Calculated properties

Task: estimate the r²SCAN+rVV10 result for NaMnPaSe4 [Imma].
Answer: hole effective mass along the a axis 0.73 mₑ, hole effective mass along b 8.5 mₑ and effective hole mass along the crystallographic c axis 49 mₑ

Q: What does r²SCAN+rVV10 give for cesium tetrabromomercurate (Cs2HgBr4) [Pnma, no. 62]?
A: The energy separation between the two highest valence bands is 0.00 eV.